{"formula": "NaCl-type lanthanum arsenide", "xc": "RPBE", "VRH shear modulus G [GPa]": 38.15, "polycrystalline Young's modulus (Hill) [GPa]": 94.69, "elastic stiffness coefficient c11 [GPa]": 136.4, "elastic stiffness coefficient c12 [GPa]": 23.11, "elastic stiffness coefficient c44 [GPa]": 29.13}
{"formula": "manganese metal (Mn)", "sg": "Im-3m, #229", "xc": "r2SCAN", "remark": "not the ground state", "density of electronic states g(E) within roughly 0.2 eV on either side of the Fermi level [states/eV per atom]": 1.838, "avg. Fermi velocity vF [10⁵ m/s]": 2.423, "near-EF spin polarization [%]": 77.90, "maximum atom-resolved spin moment [Bohr magnetons]": 1.200, "experiment": "Mn (α (A12), I-43m): ordered moment 0.5 μB (for Mn, 24g1 site)"}
{"formula": "Pt2Pd2Fe3Mn", "sg": "P4mm, #99", "case": "under uniaxial strain of -2.4% in the [001] direction", "xc": "PBE", "average volume per atom [Å^3/atom]": 14.1}
{"formula": "Zn3Pb3TeS2Se3", "sg": "P31m, #157", "xc": "HSE06@PBE", "calculated smallest direct gap [eV]": 1.806}